Calculated properties

Al₃Cu₂Ir (C2/m, no. 12), Cd incorporated on the Al sublattice (Cd_Al) (14-fold site), 1 out of 12
functional: PET-OMAD-S (machine-learned potential)
energy of substitution: 0.8 eV

Sn₂S₃Se (Imm2, no. 44), Br incorporated on the Se sublattice (Br_Se), 1 out of 4
functional: MACE-MPA-0+D3(BJ) (machine-learned potential)
energy of substitution: -0.6 eV

Ti₂CuS₄ (I4₁/amd, no. 141), Al incorporated on the Cu sublattice (Al_Cu), 1 out of 4
functional: DFT (PBE)
remark: doubtful: it includes the strain energy of another functional's geometry
energy of substitution: -0.8 eV

In₃AgAu₇Ni₅ (Amm2, no. 38), Ga incorporated on the In sublattice (Ga_In) (next to 10 Au and 2 Ni), 1 out of 6
functional: DFT (PBE)
remark: doubtful: it includes the strain energy of another functional's geometry
energy of substitution: -0.1 eV

Nb₂ZrCN₂ (C2/m, no. 12), Hf incorporated on the Zr sublattice (Hf_Zr), 1 out of 5
functional: r2SCAN meta-GGA
energy of substitution: -0.1 eV

Al₄ZrNa (Pm, no. 6), Zn incorporated on the Al sublattice (Zn_Al) (site 1 of 4), 1 out of 16
functional: PET-OMat-S (machine-learned potential)
energy of substitution: 0.2 eV

Si5C4Ge (Cm), B substituting for Si (site 3 of 5), 1 in 15
functional: r2SCAN+D3(BJ)
remark: doubtful: it includes the strain energy of another functional's geometry
energy of substitution: 0.0 eV

Zr₃Ge₃N₈ (R3̄m, no. 166), O incorporated on the N sublattice (O_N) (next to 3 Ge and 1 Zr), 1 out of 16
functional: SCAN
remark: doubtful: it includes the strain energy of another functional's geometry
energy of substitution: -2.1 eV

Al₅GaSb₆ (P3m1, no. 156), Sn incorporated on the Al sublattice (Sn_Al) (site 1 of 5), 1 out of 15
functional: PET-OMAD-S+D3(BJ) (machine-learned potential)
energy of substitution: 0.3 eV

wurtzite gallium nitride, Sb incorporated on the Ga sublattice (Sb_Ga), (0001)-oriented, in-plane biaxial strain of +0.75%, 1 of 18 sites doped
functional: PET-OMat-S (machine-learned potential)
energy of substitution: 4.1 eV

Sn₂GeSiO₈ (P2, no. 3), In incorporated on the Ge sublattice (In_Ge), 1 out of 4
functional: DFT (PBEsol)
energy of substitution: 3.1 eV

Ti₂CSn MAX phase (P6₃/mmc, no. 194), In incorporated on the Sn sublattice (In_Sn), 1 in every 8, with +1.6% equibiaxial strain parallel to (0001) in the ordered crystal's frame
functional: DFT (PBEsol)
energy of substitution: 0.2 eV